First-principles data

At the r2SCAN+rVV10 level, the etch step Cl(g) → Cl (on its neighbour Si), with the surface's Si-Si parted (the first reaction of Cl• near the C-Si back bond of (*Si)2CCl2; once the site has reacted with 1 Cl2; C in place of the reacting Si atom) on Si(100)-(2×1), with one Cl on each dimer atom (1.18 nm² cell) (remark: this method missed its lab check on barriers; a lower path may exist; another bond may react more easily; includes the strain of a crowded layer; its electronic state is in doubt; semilocal DFT tends to lower or remove radicals' barriers; the etchant has already bound at the start; the path was followed in a higher electronic state; the saddle may be that of another motion; without the halogen atom's spin-orbit coupling) shows a TS energy relative to separated reactants of -0.24 eV.
According to ωB97M-V/C-PCM//B3LYP-D4, OH⁻-mediated Sc–N bond scission in the ScN model cluster ScCl₂(H₂O)-NHSc(OH)₂(H₂O) in water (extra explicit H2O: 3, etchant: 1 mol/L, reaction type: hydrolysis) (remark: this method missed its lab check; includes the metal's uptake of water; the metal may hold too few waters; forms with a further bridge, which can be much lower, were left out) has a reactant-complex free energy at 25 °C, referenced to the free reactants of -173.4 kJ mol⁻¹, a Gibbs free energy of the TS relative to separated reactants, Sc-N cleavage with H transfer, at 25 °C of -110.1 kJ mol⁻¹ and a ΔG(separated reactants → product complex) at 25 °C of -231.5 kJ mol⁻¹.